First-principles data

With r2SCAN+rVV10, we obtain for the neutral lead vacancy in CaPbTe2 (P4/mmm) (μ_Pb at the Pb-rich limit) a formation energy of 2.20 eV.

With r²SCAN, we obtain for the neutral nitrogen vacancy in HfZrN (Pmn2_1) (μ_N at the N-rich limit) a formation energy of 4.15 eV.

Calculations on the neutral oxygen vacancy in TmSc(BO3)2 (R-3) (μ_O at the O-rich limit) with r²SCAN yield a formation energy of 6.91 eV.

With r²SCAN, we obtain for the neutral strontium vacancy in SrPd2Ga2 (P4/nmm) (μ_Sr at the Sr-rich limit) a formation energy of 3.26 eV.

With r²SCAN, we obtain for the neutral sulfur vacancy in Cu2GeTe2S (Imm2) (μ_S at the S-rich limit) a formation energy of 1.80 eV.

With r2SCAN+rVV10, we obtain for the neutral silver vacancy in BaYAgSe3 (Cmcm) (μ_Ag at the Ag-rich limit) a formation energy of 0.86 eV.

With r²SCAN, we obtain for a neutral Cu vacancy in Cu7Ag (Pmmm) (Cu-rich) a formation energy of 0.77 eV.

With r²SCAN, we obtain for the neutral nitrogen vacancy in Y3GeN (Cmcm) (μ_N at the N-rich limit) a formation energy of 4.05 eV.

Calculations on the neutral oxygen vacancy in BaAg2O2 (I4_1/amd) (μ_O at the O-rich limit) with r²SCAN yield a formation energy of 2.90 eV.

Calculations on a neutral Cu vacancy in K2CuTaSe4 (Fddd) (Cu-rich) with r²SCAN yield a formation energy of 1.50 eV.

Calculations on the neutral silver vacancy in Ag2HgSnTe2S2 (C2) (μ_Ag at the Ag-rich limit) with r2SCAN+rVV10 yield a formation energy of 0.46 eV.

Calculations on the neutral bismuth vacancy in BaBiBS4 (C2/m) (μ_Bi at the Bi-rich limit) with r2SCAN+rVV10 yield a formation energy of 3.05 eV.